Formula; Symmetry; System; Method; Remark; Result
Mo deposition on an Mo(110) substrate by thermal ALD with sequential exposures to MoOF4 and then CH3CH2OH; -; doses: 10 Pa for 2 s then 100 Pa for 10 s, with 5 s purges; a mean-field microkinetic model on r²SCAN+rVV10//rev-vdW-DF2 (worse than guessing on published processes); "this model missed its lab check; saturation is unsure, as dense layers rebuild the surface; no growth of Mo, with solid MoO2 favoured; that may be false, as this functional puts deposition too far uphill"; net Mo growth per cycle (100 °C) 0.00 atoms/nm²
HfO2 with tungsten on 6.25% of its cation sites and charge-compensating vacancies on 3.12% of its cation sites, in the polar orthorhombic Pca2_1 phase; -; fully relaxed at zero stress, one Hf29W2O64 special quasirandom structure, uniform switching path that exchanges the polar and spacer layers; DFT-LDA; not checked against measurements; "switching barrier 123.3 meV per formula unit; energy of the reversed state relative to the start, with the dopants left in place 6.7 meV per formula unit; spontaneous polarization (half the charge switched along c) 59.2 μC/cm²"
hexagonal La2O3; P-3m1, No. 164; O self-interstitial complexed with the O self-interstitial, minimum-energy configuration at every charge state; HSE06 hybrid DFT; "the pair may not be bound; not checked against measurements"; "relaxation volume (charge 0) 21.5 Å³; slope of the formation energy with tensile biaxial strain in the (001) plane (charge 0) -180 meV/%; slope of the formation energy with tensile strain under uniaxial stress along [100] (charge 0, minimum over orientations) -87 meV/%; slope of the formation energy with tensile strain under uniaxial stress along [100] (charge 0, maximum over orientations) 16 meV/%"
bare W(110) surface; -; "reaction MoOCl4 → MoOCl3* + Cl* at a full inhibitor layer of (dimethylamino)trimethylsilane (bound by SiMe3(NMe2) → SiC5H14N* + ½ H2; 2.0 per nm²), cell footprint 1.48 nm²"; r²SCAN+rVV10; the inhibitors move aside, over an unknown barrier; "reacting Mo-Cl distance at the transition state 2.86 Å; reacting Mo-W distance at the transition state 2.89 Å; reacting Cl-W distance at the transition state 2.51 Å"
clean C54-TiSi2(001); -; "Si atom (in Cl2HSi; bonded to H and 2 Cl, and to Si of the surface) of reacted SiHCl3 (split into Cl2HSi (on Si and Ti) and Cl (on Ti)), θ = 0.64 nm⁻²"; r²SCAN ΔSCF on r²SCAN+rVV10 geometries; "not checked against measurements; the thin slab distorts; the surface is metastable, as it has a lower form; other products may be lower"; "core-level Si 2p3/2 binding-energy shift (relative to Si bonded to H and 3 Cl in gaseous SiHCl3, after adding the adsorbate-free surface's work function) -4.09 eV; initial-state part of the Si 2p3/2 shift (relative to Si bonded to H and 3 Cl in gaseous SiHCl3, after adding the adsorbate-free surface's work function) -1.16 eV; final-state (screening) part of the Si 2p3/2 shift (relative to Si bonded to H and 3 Cl in gaseous SiHCl3, after adding the adsorbate-free surface's work function) -2.93 eV"
gaseous dmp⁺; -; singlet, rearranged, cation of: 3-dimethylaminopropyl radical; ωB97X-D3(BJ); -; zero-point energy 4.605 eV
β-Si3N4; -; C interstitial, defect charge +4, Cs point symmetry; PBEsol at r²SCAN's lattice; -; mean distance from C to 3 N neighbours (for the defect's C) 1.365 Å
amorphous Al2O3 with 7.2 OH per nm²; -; "reaction MoCl5 → MoCl4* + Cl* at a full inhibitor layer of 1,3-diisopropylimidazol-2-ylidene (bound by IiPr → IiPr*; 0.9 per nm²), 1.11 nm² cell, gas at 10 Pa"; transition-state theory on rev-vdW-DF2//r²SCAN+rVV10; "not checked against measurements; a product has no bond to the surface, and might desorb; a surface atom is drawn up, over an unknown barrier; from a constrained structure, not a true saddle; one patch of a glass that a learned potential made; the product can fall back, so it assumes a further step that takes 1 s; the slab has a lower form; with estimated vibrations"; "log10 of the net rate per site in s⁻¹, ignoring competing reactions (250 °C) 2.2; log10 of the net rate per site in s⁻¹, ignoring competing reactions (400 °C) 0.4; log10 of the net rate per site in s⁻¹, ignoring competing reactions (550 °C) -2.1"
the reaction Ti(NH2)Br2* → TiBr2* + NH2* on N/Ti-terminated TiN(100); -; -; rev-vdW-DF2; this method puts whole depositions too far uphill; reaction energy (each species adsorbed separately) 1.22 eV
perovskite SrTiO3 with 1 Mg for Ti and 1 W for Ti in 4 formula units; -; lowest arrangement found, stress-free, space group P-1, pseudocubic axes a ≤ b ≤ c, single domain at 0 K and fixed strain; DFT (PBEsol); "the same calculation in r2SCAN+rVV10 missed its lab check; omits the quantum motion that keeps real SrTiO3 non-polar"; "permittivity between fields of ±1 MV/cm (along a) 120; polarization induced by 1 MV/cm (along a) 10.49 μC/cm²; energy density stored at 1 MV/cm (along a) 3.82 J/cm³"
additional aluminum atom in the amorphous Al2O3 matrix; -; in charge state +1, E_F = (E_VBM + E_CBM)/2, averaged over the most favourable site per cell; DD-PBE0 on r²SCAN geometries; "not checked against measurements; a learned potential made the glass"; solution energy (against a free Al atom) -4.11 eV
melt-quenched amorphous InGaZnO4 (quench rate 3 K/ps); -; "Ga atom (bonded to 5 O; 3.53 Å from the defect) at an O vacancy holding one H (charge -1; as H on metal; the missing O was bonded to 3 In; nearest metals In at 1.6 Å, In at 2.1 Å, In at 2.2 Å, Ga at 2.9 Å and Ga at 3.5 Å)"; r2SCAN meta-GGA; "not checked against measurements; a learned potential made the glass; metals trap two of the electrons, and in HSE06 such forms are almost never as stable as charge +1; without the cell's charged background, about 0.2 eV higher per unit of positive charge; with the core hole its sign may differ"; "initial-state Ga 1s binding-energy shift (relative to its element's mean in the defect-free film) -0.07 eV; initial-state Ga 1s binding-energy shift (relative to the same atom without the defect) -0.02 eV"